First-principles data

1. Mn_Rh at the Σ3 (112)[1-10] STGB in CsCl-type RhAl, 1 solute atom per 0.87 nm²: r²SCAN (remark: not checked against measurements) change in Griffith work of interfacial separation per solute atom (Rice-Wang, negative if embrittling), solute at the energetically preferred site on either fracture surface -0.81 eV, segregation-induced change in ideal work of fracture per unit area, solute at its most stable site on either fracture surface -0.15 J/m^2, solute segregation energy to the free surface of RhAl, substitutional bulk reference, most favourable site on either fracture surface (negative favours segregation) -1.20 eV
2. Ta at the symmetric [1-100] tilt grain boundary with (11-22) boundary plane in hcp Ru, 1 solute atom per 0.95 nm²: GGA-PBEsol (remark: only its sign in r2SCAN was checked against measurements) Rice-Wang ΔW_sep per solute, no solute migration to a better surface site after cleavage (< 0 embrittling) 0.10 eV
3. F at the Ir(111)/β-Si3N4(0001) coincidence interface, one solute per 1.60 nm² of interface, lattice-matched at 25:3 surface cells with a 30° twist, mismatch strain of 3.2% and 3.2% taken up by Si3N4: RPBE (remark: the same calculation in r2SCAN missed its lab check; an idealized interface, with no sites tried inside the Si3N4; includes a transfer of charge that parted faces wouldn't have) Rice-Wang strengthening energy per solute atom (positive = strengthening, negative = embrittling), solute remaining on the Si3N4 surface -2.41 eV
4. fcc Cu Σ3(112)[1-10] symmetrical tilt grain boundary with P solute, 1 solute atom per 0.63 nm²: GGA-PBEsol (remark: only its sign in r2SCAN was checked against measurements) change in Griffith work of interfacial separation per solute atom (Rice-Wang, negative if embrittling), solute at the energetically preferred site on either fracture surface -0.88 eV
5. F interstitial at the Σ3 (111)[1-10] symmetric tilt grain boundary in CsCl-type RuAl, 1 solute atom per 0.62 nm²: RPBE (remark: not checked against measurements; the fracture surfaces are metastable) change in Griffith work of interfacial separation per solute atom (Rice-Wang, negative if embrittling), solute at the energetically preferred site on either fracture surface -2.82 eV
6. Te at the Σ5 (310)[001] symmetric tilt grain boundary in fcc Ag, one solute atom per 1.07 nm²: r²SCAN (remark: only its sign was checked against measurements) Rice-Wang ΔW_sep per solute, no solute migration to a better surface site after cleavage (< 0 embrittling) -0.76 eV, W_sep(segregated) − W_sep(clean), as-cleaved solute position -0.11 J/m^2
7. silicon at the Σ5 (001) twist grain boundary in face-centered cubic rhodium, 1 solute atom per 0.72 nm²: RPBE (remark: only its sign in r2SCAN was checked against measurements) change in Griffith work of interfacial separation per solute atom (Rice-Wang, negative if embrittling), solute at the energetically preferred site on either fracture surface -0.06 eV
8. interfacial W in the Mo(110)/N-TaN(0001) coincidence interface (N-terminated TaN, WC structure type), one solute per 1.05 nm² of interface, lattice-matched at 15:14 surface cells with a 0.4° twist, mismatch strain of 1.4% and -0.7% taken up by TaN: RPBE (remark: the same calculation in r2SCAN missed its lab check; an idealized interface, with no sites tried inside the TaN; the fracture surfaces are metastable) change in ideal work of separation per segregant atom, Rice-Wang thermodynamic model, segregant on the Mo fracture surface (negative if embrittling) 0.02 eV
9. Ni-site S at the (101) twin boundary in NiSi (MnP structure type), 1 solute atom per 1.01 nm²: GGA-PBEsol (remark: not checked against measurements; the fracture surfaces are metastable) Rice-Wang ΔW_sep per solute, no solute migration to a better surface site after cleavage (< 0 embrittling) -2.35 eV
10. B at the coincidence interface of Ir(111) with bcc Ta(110), one solute per 0.77 nm² of interface, lattice-matched at 6:5 surface cells with a 19.5° twist, mismatch strain of 0.8% and -1.3% taken up by Ta: GGA-PBEsol (remark: the same calculation in r2SCAN missed its lab check; an idealized interface, with no sites tried inside the Ta; the conductor would break within itself first) change in ideal work of separation per segregant atom, Rice-Wang thermodynamic model, segregant on the Ta fracture surface (negative if embrittling) -0.24 eV
11. B substituting for Si at the coincidence interface of Si-terminated CoSi2(111) with β-Si3N4(0001), one solute atom per 0.49 nm², matched at 4:1 surface cells, rotated by 0°, Si3N4 strained by -1.2% and -1.2%: RPBE (remark: the same calculation in r2SCAN missed its lab check; an idealized interface, with no sites tried inside the Si3N4; the fracture surfaces are metastable) Rice-Wang strengthening energy per solute atom (positive = strengthening, negative = embrittling), solute remaining on the CoSi2 surface 0.38 eV
12. interfacial F in the Ir(111)/Ti-TiN(111) coincidence interface (Ti-terminated TiN), one solute per 1.02 nm² of interface, lattice-matched at 16:13 surface cells with a 13.9° twist, mismatch strain of 0.8% and 0.8% taken up by TiN: r²SCAN (remark: this method missed its lab check; an idealized interface, with no sites tried inside the TiN; the conductor would break within itself first) change in ideal work of separation per segregant atom, Rice-Wang thermodynamic model, segregant on the Ir fracture surface (negative if embrittling) -1.33 eV, segregation-induced change in ideal work of fracture per unit area, solute ending up on the Ir fracture surface -0.21 J/m^2
13. Mo_Ni at the Σ3 (112)[1-10] STGB in CsCl-type NiAl, 1 solute atom per 0.80 nm²: GGA-PBEsol (remark: not checked against measurements) Rice-Wang ΔW_sep per solute, no solute migration to a better surface site after cleavage (< 0 embrittling) 0.65 eV
14. fcc Ir Σ3(112)[1-10] symmetrical tilt grain boundary with P solute, 1 solute atom per 0.72 nm²: GGA-PBEsol (remark: only its sign in r2SCAN was checked against measurements) change in Griffith work of interfacial separation per solute atom (Rice-Wang, negative if embrittling), solute at the energetically preferred site on either fracture surface -2.57 eV
15. O sitting interstitially at the (011) twin boundary in TiSi2 (C54 structure), one solute atom per 1.13 nm², Miller indices for the setting with short a, intermediate b and long c: RPBE (remark: not checked against measurements) Rice-Wang ΔW_sep per solute, no solute migration to a better surface site after cleavage (< 0 embrittling) -2.81 eV
16. Cl_Mo substitutional defect at the (114) symmetric [1-10]-tilt grain boundary in C11b MoSi2, 1 solute atom per 0.81 nm²: r²SCAN (remark: not checked against measurements; the host has moments that may be an artifact; the fracture surfaces are metastable) change in Griffith work of interfacial separation per solute atom (Rice-Wang, negative if embrittling), solute at the energetically preferred site on either fracture surface -6.06 eV, segregation-induced change in ideal work of fracture per unit area, solute at its most stable site on either fracture surface -1.19 J/m^2, solute segregation energy to the free surface of MoSi2, substitutional bulk reference, most favourable site on either fracture surface (negative favours segregation) -8.40 eV
17. Ru at the CSL interface of Cu(111) with two graphene layers, solute coverage of one atom per 0.66 nm², surface unit cells matched 12:13, relative rotation 16.1°, -1.5% and -1.5% strain on graphene: r2SCAN+rVV10 (remark: the same calculation in r2SCAN missed its lab check; an idealized interface, with no sites tried inside the graphene) per-solute change in Griffith work of fracture with the solute retained on the graphene surface (Rice-Wang theory, negative if embrittling) 4.29 eV, change in the work of separation per area (solute on the graphene fracture surface) 1.04 J/m²
18. Sn at the Σ13 (431)[-111] symmetric tilt grain boundary in bcc Mo, one solute atom per 1.01 nm²: r²SCAN (remark: only its sign was checked against measurements) change in Griffith work of interfacial separation per solute atom (Rice-Wang, negative if embrittling), solute at the energetically preferred site on either fracture surface -1.98 eV, segregation-induced change in ideal work of fracture per unit area, solute at its most stable site on either fracture surface -0.31 J/m^2
19. Cd at the Σ9 (221)[1-10] symmetric tilt grain boundary in fcc Al, one solute atom per 0.96 nm²: r²SCAN (remark: only its sign was checked against measurements) change in Griffith work of interfacial separation per solute atom (Rice-Wang, negative if embrittling), solute at the energetically preferred site on either fracture surface -0.59 eV, segregation-induced change in ideal work of fracture per unit area, solute at its most stable site on either fracture surface -0.10 J/m^2
20. Nb at the Mo(110)/β-Si3N4(0001) coincidence interface, one solute per 1.05 nm² of interface, lattice-matched at 15:2 surface cells with a 19.5° twist, mismatch strain of 3.6% and 1.5% taken up by Si3N4: r²SCAN (remark: this method missed its lab check; an idealized interface, with no sites tried inside the Si3N4; includes a transfer of charge that parted faces wouldn't have) Rice-Wang strengthening energy per solute atom (positive = strengthening, negative = embrittling), solute remaining on the Si3N4 surface 0.53 eV, change in interfacial work of separation ΔW_sep per area, solute on the Si3N4 side after fracture 0.08 J/m^2
21. P at the coincidence interface of Mo(110) with Ti-terminated TiN(111), one solute atom per 0.98 nm², matched at 14:13 surface cells, rotated by 0.8°, TiN strained by 0.2% and -2.7%: GGA-PBEsol (remark: the same calculation in r2SCAN missed its lab check; an idealized interface, with no sites tried inside the TiN) Rice-Wang strengthening energy per solute atom (positive = strengthening, negative = embrittling), solute remaining on the TiN surface -1.10 eV
22. interstitial C at the coincidence interface of tetragonal MoSi2(110) with N-terminated wurtzite AlN(000-1), one solute per 0.71 nm² of interface, lattice-matched at 4:9 surface cells with a 0.1° twist, mismatch strain of -2.8% and -3.1% taken up by AlN: GGA-PBEsol (remark: the same calculation in r2SCAN missed its lab check; an idealized interface, with no sites tried inside the AlN; the fracture surfaces are metastable; the conductor would break within itself first; includes a transfer of charge that parted faces wouldn't have) Rice-Wang strengthening energy per solute atom (positive = strengthening, negative = embrittling), solute remaining on the AlN surface -3.71 eV
23. substitutional P at the Ir site of the Σ5 (310)[001] symmetric tilt grain boundary in CsCl-type IrAl, 1 solute atom per 0.85 nm²: r²SCAN (remark: not checked against measurements) Rice-Wang ΔW_sep per solute, no solute migration to a better surface site after cleavage (< 0 embrittling) -0.76 eV, W_sep(segregated) − W_sep(clean), as-cleaved solute position -0.14 J/m^2, solute segregation energy to the free surface of IrAl, substitutional bulk reference, no migration to another surface site after cleavage (negative favours segregation) -3.06 eV
24. Cl at the Cu(111)/C-terminated 3C-SiC(-1-1-1) coincidence interface, one solute per 0.72 nm² of interface, lattice-matched at 13:9 surface cells with a 13.9° twist, mismatch strain of -1.4% and -1.4% taken up by SiC: GGA-PBEsol (remark: the same calculation in r2SCAN missed its lab check; an idealized interface, with no sites tried inside the SiC; includes a transfer of charge that parted faces wouldn't have) Rice-Wang strengthening energy per solute atom (positive = strengthening, negative = embrittling), solute remaining on the SiC surface -2.97 eV